DFT results

NbPa3K4O12 [Im-3m, no. 229] was studied in r2SCAN, where its 4d-projected electron count per Nb site in the occupied bands equals 2.5, its normalized first moment of the occupied Nb 4d projected density of states about the VBM equals -2.85 eV, its 2p-projected electron count per O site in the occupied bands equals 4.7 and its normalized first moment of the occupied O 2p projected density of states about the VBM equals -1.78 eV. ScPt12Sn3 [P4/mmm] was studied in r2SCAN, where its nearest-neighbour spacing d(Pt–Pt) equals 2.81 Å, its Sc–Pt nearest-neighbor distance equals 2.81 Å and its Pt–Sn nearest-neighbor distance equals 2.84 Å. Within r2SCAN, MnTi4 [I4/m, no. 87] is found to have a real part of the dielectric constant at a wavelength of 633 nm of 8.8 and an imaginary permittivity ε″ at 633 nm of 26. Tl4GaBr5 [I4/mmm] was studied in r2SCAN+rVV10 shifted to the HSE06 gap, where its ordinary index no at 589 nm (E ⊥ c) equals 2.40 and its refractive index n in the crystallographic c direction at λ = 589 nm equals 2.42. Within r2SCAN, SnNiFeMn [F-43m, no. 216] is found to have a formation energy of -0.05 eV/atom. Sr8Fe2Ru2O13 [C2/m] was studied in r2SCAN+U, where its EFG Vzz (Fe) equals 5.35 ×10²¹ V/m², its electric field gradient asymmetry η at the iron nucleus equals 0.29, its EFG Vzz (Ru) equals 8.83 ×10²¹ V/m², its electric field gradient asymmetry η at the ruthenium nucleus equals 0.66, its magnitude of CQ(Ru) equals 98.2 MHz and its highest pure quadrupole resonance frequency of ruthenium equals 27.5 MHz. Within r2SCAN shifted to the HSE06 gap, Ba2RhH5 [I4mm] is found to have a calculated absorption threshold measured from the band-gap energy of 0.11 eV and an E_onset (direct absorption, α = 10/μm) of 1.12 eV. GaZnMn2 [I4/mmm, no. 139] was studied in r2SCAN, where its avg. Bader charge (Mn) equals 0.35 e, its avg. Bader charge (Zn) equals -0.28 e and its avg. Bader charge (Ga) equals -0.42 e.